First-principles data

Calculations on RbKFe2Cl8 (C2/m) with hybrid DFT (HSE06) yield a computed minimum vertical gap between the valence and conduction bands of 3.72 eV.

Calculations on BaMnMo2O8 (R-3) with hybrid DFT (HSE06) yield a computed minimum vertical gap between the valence and conduction bands of 3.90 eV.